Formula, Space group, System, Theory, Remark, E_f [eV per atom], expt.
PuRbCO5, "P63/mmc, #194", -, PBEsol, -, -2.35, -
SrIrNiBiSb, P4/nmm, -, PBEsol, -, -0.41, -
GaNb3C2, "P63/mmc, #194", -, SevenNet-0 (machine-learned potential), -, -0.57, -
Ta2WMoN4, P3m1, -, PET-OMAD-S (machine-learned potential), -, -0.90, -
CuHg6, "R-3m, #166", -, r2SCAN, -, 0.14, -
CaRbSbBr6, "P312, #149", -, PBEsol, -, -1.51, -
YLaSi2O7, "C2/m, #12", "C2 configuration, 67% heteroatomic pairs", r2SCAN, -, -3.52, -
C24H12Cl6, P-1, -, vdW-DF-C09, doubtful: it includes the strain energy of another functional's geometry, 0.18, -
SnIrCoMg, "F-43m, #216", -, HSE06, -, -0.41, -
WTa3SeTe7, "R3m, #160", -, vdW-DF-cx, doubtful: it includes the strain energy of another functional's geometry, -0.23, -
PuPt3, Pm-3m, -, SevenNet-l3i5 (machine-learned potential), -, -0.52, "formation enthalpy = -219 kJ/mol (298 K, Knudsen effusion mass spectrometry)"
NbGaCa2O6, "I4/m, #87", -, HSE06, -, -2.81, -
V4Ti3Nb2, "P-3m1, #164", -, SevenNet-l3i5 (machine-learned potential), doubtful: it relaxed to a cell whose proportions differ from the given one's by over 8%, 0.01, -
C8H4N2S2, "P21/c, #14", -, optPBE-vdW, doubtful: it includes the strain energy of another functional's geometry, 0.01, -
NbNi4Pd2Zn, P-4m2, -, r2SCAN, -, -0.27, -
FeBiNa2O4, "P2/m, #10", -, MS-B86bl, doubtful: it includes the strain energy of another functional's geometry, -1.21, -
Bi2Ga2S5, "P-3m1, #164", -, LDA, doubtful: it includes the strain energy of another functional's geometry, -0.46, -
MnMoCrV, "P42/mmc, #131", -, SevenNet-l3i5 (machine-learned potential), -, -0.06, -
ordered W0.5Mo0.5NbAs2, "Pmm2, #25", -, SCAN, doubtful: it includes the strain energy of another functional's geometry, -0.39, -
Sn4Co2Ag, "R-3m, #166", -, r2SCAN, -, 0.07, -
SnAgNi2, "Amm2, #38", -, PBEsol, -, -0.03, -
AlAuZnTe4, "I-4, #82", -, LDA, doubtful: it includes the strain energy of another functional's geometry, -0.13, -
Sn4Ti, "Cmmm, #65", -, HSE06+D3(BJ), -, -0.22, -
Sn2PdLu, "P4/nmm, #129", -, PBEsol, -, -0.68, -